W2B (I4/mcm), neutral W vacancy, under -2% of biaxial strain in the (001) plane, 24-atom cell; LAK; density of states within about 0.4 eV of the Fermi energy: 0.417 states/eV per atom
LiRhB₂ (P6̄m2, #187); DFT-PBE (remark: doubtful: the average over energy may be far from the value at the Fermi level itself, and can even change the other way); density of states within about 0.4 eV of the Fermi energy: 0.381 states/eV per atom
HfWN₂ (P6̄m2, #187); rev-vdW-DF2; density of states within about 0.4 eV of the Fermi energy: 0.181 states/eV per atom
InGaNAs (Pmm2, #25), ε_biaxial = -2%, strain plane (100) in the ordered-cell basis; WC; density of states within about 0.4 eV of the Fermi energy: 0.175 states/eV per atom
TiMo₃N₄ (P6̄m2, #187); DFT-r2SCAN; density of states within about 0.4 eV of the Fermi energy: 0.411 states/eV per atom
niccolite (NiAs), (112̄0) facet, d_slab = 3.6 Å; DFT-r2SCAN; density of states within about 0.4 eV of the Fermi energy: 0.492 states/eV per atom
LiRh₂Si₂ (P4/mbm, #127), Sb_Si, 1 out of 12; DFT-PBE; density of states within about 0.4 eV of the Fermi energy: 0.307 states/eV per atom
Fe₃CoPt₅Ni₃ (P2/m, #10); r²SCAN+rVV10; density of states within about 0.4 eV of the Fermi energy: 0.535 states/eV per atom; degree of spin polarisation around E_F: -44.18 %; largest local spin magnetic moment μ_spin: 3.464 Bohr magnetons
Si₃CGe₂ (I4̄m2, #119), neutral V_Si (next to 2 Ge and 2 Si), supercell of 30 atoms; GFN1-xTB (tight binding); density of states within about 0.4 eV of the Fermi energy: 0.184 states/eV per atom
Nb₂WMoS₈ (Pmm2, #25), Ta_Nb (site 1 of 2), 1 out of 8; DFT (LDA); density of states within about 0.4 eV of the Fermi energy: 0.427 states/eV per atom
BaHfCCl (R3m), Sr substituting for Ba, 14.3% Sr; DFT-PBEsol; density of states within about 0.4 eV of the Fermi energy: 0.366 states/eV per atom
NbW₃Te₄Se₄, two-dimensional (2D) nanosheet; DFT (LDA); density of states within about 0.4 eV of the Fermi energy: 0.583 states/eV per atom